compound, system, functional, remark, result
bond scission of adsorbed CH3O that gives CH3* and O* on ruthenium (10-11), -, harmonic transition-state theory on r2SCAN+rVV10//rev-vdW-DF2, the same calculation in rev-vdW-DF2 missed its lab check on barriers, "log10 k_fwd (s⁻¹) at 200 °C -0.8; log10 k_fwd (s⁻¹) at 300 °C 1.6; log10 k_fwd (s⁻¹) at 400 °C 3.4; lg(k_rev/s⁻¹) at 300 °C, site-normalised, unit coverages -8.8"
step in which adsorbed MoCl4 and adsorbed B react to give adsorbed MoCl3 and adsorbed BCl on Mo(110), -, harmonic transition-state theory on RPBE//rev-vdW-DF2, further bonds break past the saddle, "log10 of the forward rate constant in s⁻¹ at 200 °C, per site at unit coverages 3.5; log10 of the forward rate constant in s⁻¹ at 300 °C, per site at unit coverages 5.2; log10 of the forward rate constant in s⁻¹ at 400 °C, per site at unit coverages 6.4; lg(k_rev/s⁻¹) at 300 °C, site-normalised, unit coverages 8.3"
H transfer from CH3CH2OH* to Me-amd* to form HMe-amd* and CH3CH2O* on Ir(111), "HMe-amd: N,N'-dimethylacetamidine, Me-amd: N,N'-dimethylacetamidinate", harmonic transition-state theory on rev-vdW-DF2, this method missed its lab check on barriers, "log10 of the forward rate constant in s⁻¹ at 200 °C, per site at unit coverages 8.5; log10 of the forward rate constant in s⁻¹ at 300 °C, per site at unit coverages 9.0; log10 of the forward rate constant in s⁻¹ at 400 °C, per site at unit coverages 9.3; lg(k_rev/s⁻¹) at 300 °C, site-normalised, unit coverages 13.1"
RhCl(CO)* dissociation into RhCl* and CO* on Rh(111), -, harmonic transition-state theory on optB88-vdW//rev-vdW-DF2, the same calculation in rev-vdW-DF2 missed its lab check on barriers; an earlier saddle may be higher, "log10 k_fwd (s⁻¹) at 200 °C 7.1; log10 k_fwd (s⁻¹) at 300 °C 8.1; log10 k_fwd (s⁻¹) at 400 °C 8.7; lg(k_rev/s⁻¹) at 300 °C, site-normalised, unit coverages 12.2"